Simulation summary

## Hf2GeAs3 (P-4m2)
DFT (PBEsol) results
remark: doubtful
ρλ along the c-axis: 38.01 10⁻¹⁶ Ω m²

## HfAlS (P4/nmm), on the lattice of HfGaS
DFT (PBEsol) results
ρλ along the c-axis: 55.26 10⁻¹⁶ Ω m²

## TiRu2RhAl2 (P4mm, no. 99)
r2SCAN meta-GGA results
ρλ along the c-axis: 13.45 10⁻¹⁶ Ω m²

## LaCuGa2Al (I-4m2), on the lattice of LaAgGa2Al
DFT (PBEsol) results
ρλ along the c-axis: 25.27 10⁻¹⁶ Ω m²

## Ba2NiAgN (P4/mmm)
r2SCAN meta-GGA results
ρλ along the c-axis: 14.26 10⁻¹⁶ Ω m²

## BaZn3Al (I4mm, no. 107)
r2SCAN meta-GGA results
ρλ along the c-axis: 16.19 10⁻¹⁶ Ω m²

## HfTaB4 (P6/mmm, no. 191), lattice parameters set to HfZrB4 values
DFT (PBEsol) results
ρλ along the c-axis: 9.947 10⁻¹⁶ Ω m²

## LaRu2Al2B (P4/mmm)
DFT (PBEsol) results
ρλ along the c-axis: 19.44 10⁻¹⁶ Ω m²

## MgLaNi2P2 (P-3m1, no. 164)
r2SCAN meta-GGA results
ρλ along the c-axis: 15.54 10⁻¹⁶ Ω m²

## GaSi5 (P-6m2, no. 187), lattice parameters set to GaAl5 values
DFT (PBEsol) results
ρλ along the c-axis: 7.343 10⁻¹⁶ Ω m²

## Cu5In (P-62m, no. 189)
DFT (PBEsol) results
ρλ along the c-axis: 7.217 10⁻¹⁶ Ω m²

## Pt3P2 (P-4m2), on the lattice of Rh3P2
r2SCAN meta-GGA results
ρλ along the c-axis: 15.74 10⁻¹⁶ Ω m²